| Formula | Symmetry | Functional | Compression modulus [GPa] |
|---|---|---|---|
| triclinic Rh5Bi8 | P-1, #2 | r2SCAN | 66 |